{"formula": "ordered Cd0.5Zn0.5Te", "sg": "R3m", "case": "+1.2% shear deformation between [1-100] and [0001]", "xc": "bond-order (force field)", "energy relative to the unstrained structure [meV/atom]": 0.290, "shear stress σs [GPa]": 0.252}
{"formula": "In5AlN6", "sg": "P3m1", "case": "+0.75% biaxial strain parallel to (0001)", "xc": "PET-MAD-S 1.6 (machine-learned potential)", "energy relative to the unstrained structure [meV/atom]": 1.372, "average in-plane stress (tensile positive) [GPa]": 1.974}
{"formula": "CuAl3", "sg": "C2/m", "case": "uniaxial [100] strain of -1.2%", "xc": "EAM (force field)", "energy relative to the unstrained structure [meV/atom]": 1.200, "uniaxial stress (tension positive) [GPa]": -2.308}
{"formula": "LaPt5", "sg": "P6/mmm", "case": "uniaxial [1-100] strain of -0.8%", "xc": "r2SCAN", "energy relative to the unstrained structure [meV/atom]": 0.709, "uniaxial stress (tension positive) [GPa]": -1.593}
{"formula": "zincblende InP", "sg": "F-43m", "case": "+1% biaxial strain parallel to (001)", "xc": "LDA", "energy relative to the unstrained structure [meV/atom]": 1.429, "average in-plane stress (tensile positive) [GPa]": 0.896}
{"formula": "Na2TaNbO6", "sg": "R3", "case": "+0.75% shear deformation between [1-100] and [0001]", "xc": "MACE-MPA-0+D3(BJ) (machine-learned potential)", "energy relative to the unstrained structure [meV/atom]": 0.069, "shear stress σs [GPa]": 0.223}
{"formula": "Hf2S", "sg": "P63/mmc", "case": "(0001) biaxial strain, ε∥ = -2.4%, ε⊥ = 0", "xc": "SevenNet-l3i5 (machine-learned potential)", "energy relative to the unstrained structure [meV/atom]": 22.36, "average in-plane stress (tensile positive) [GPa]": -8.012}
{"formula": "ScIn2N3", "sg": "Cmc21", "case": "uniaxial [001] strain of -1%", "xc": "PBE", "energy relative to the unstrained structure [meV/atom]": 0.641, "uniaxial stress (tension positive) [GPa]": -1.147}
{"formula": "tetragonal K2SnCl6", "sg": "P4/mnc", "case": "+1.2% biaxial strain in the (001) plane", "xc": "PBE", "energy relative to the unstrained structure [meV/atom]": 0.321, "average in-plane stress (tensile positive) [GPa]": 0.139}
{"formula": "Si3C5", "sg": "P-43m", "case": "-0.75% biaxial strain in the (001) plane", "xc": "PBE", "energy relative to the unstrained structure [meV/atom]": 1.729, "average in-plane stress (tensile positive) [GPa]": -3.931}
{"formula": "fluorite-type CoSi2", "sg": "Fm-3m", "case": "+1.6% biaxial strain parallel to (001)", "xc": "PET-MAD-S 1.6 (machine-learned potential)", "energy relative to the unstrained structure [meV/atom]": 3.025, "average in-plane stress (tensile positive) [GPa]": 2.848}
{"formula": "Bi4AsO4Br", "sg": "C2/m", "case": "uniaxial [100] strain of -3%", "xc": "SevenNet-0 (machine-learned potential)", "energy relative to the unstrained structure [meV/atom]": 3.512, "uniaxial stress (tension positive) [GPa]": -1.844}